DFT results

According to r²SCAN+SOC, Y substituting for Ba in Ba2CuO3 (Immm) (1 in 10) (remark: doubtful: the average over energy may be far from the value at the Fermi level itself, and can even change the other way) has a DOS near EF (about ±0.4 eV) of 0.174 states/eV per atom.
According to GGA-PBEsol, PbSiGe2 (Amm2) has a DOS near EF (about ±0.4 eV) of 0.123 states/eV per atom.
According to r²SCAN, Bi substituting for Y (site 1 of 2) in Y6SiS5 (C2/m) (1 in 18) has a DOS near EF (about ±0.4 eV) of 0.328 states/eV per atom.
According to r²SCAN, Co4IrPtPd2Si4 (I-42m) has a DOS near EF (about ±0.4 eV) of 0.695 states/eV per atom and an energy of mixing ΔE_mix (reference states: Co2PtPdSi2 and Co2IrPdSi2, both in space group P-4m2) of -1.394 meV atom⁻¹.
According to GGA-PBEsol, Sn substituting for Al in Sr3ZrAl2O9 (P-3m1) (1 in 4) has a DOS near EF (about ±0.4 eV) of 0.535 states/eV per atom.
At the rev-vdW-DF2 level, neutral Te on the Se site (site 4 of 6) in ZrTiSe3Te (Pm) (24-atom cell) shows a DOS near EF (about ±0.4 eV) of 0.350 states/eV per atom.
According to LDA, Zn substituting for Co (site 3 of 4) in Rh3Co7 (P-6m2) (14.3% Zn) has a DOS near EF (about ±0.4 eV) of 1.242 states/eV per atom, a degree of spin polarisation around EF of -9.35 %, a total spin magnetic moment of the cell of 10.25 μ_B and a maximum spin magnetic moment on a single atom of 1.592 μ_B.
According to HSE, Nb substituting for Ti (site 2 of 3) in Ti5Ru6Zn (C2/m) (1 in 10) has a DOS near EF (about ±0.4 eV) of 0.313 states/eV per atom.